With DFT-r2SCAN, we obtain for Cu occupying Ni sites at the coincidence-lattice interface of NiAl(110) against Si-terminated SiC(111) of the 3C polytype (most favorable segregation site, 1 solute per 1.16 nm², supercell with 10:14 surface cells, rotation angle 10.9°, in-plane strains in SiC of 1.4% and -0.6%) (remark: an idealized interface, with no sites tried inside the SiC) a Voronoi atomic volume of segregated Cu of 13.6 Å^3.